With AM05, we obtain for Ba₂SnPbHf₄O₁₂ [Pmm2] (remark: doubtful: the cell and its end members may not have kept one structure) an alloy formation enthalpy from the Amm2 parent compounds BaPbHf₂O₆ and BaSnHf₂O₆ of -0.926 meV atom⁻¹.